Computed values

[ωB97X-D3(BJ)] WCl5I + HI → WCl4I2 + HCl (gas-phase protonolysis): W-I distance (new bond in the first product) = 2.63 Å, W-I Mayer bond order (new bond in the first product) = 1.20, Hirshfeld charge on the W in the first product = 0.48 e, H-Cl distance (new bond in the second product) = 1.28 Å, H-Cl Mayer bond order (new bond in the second product) = 0.99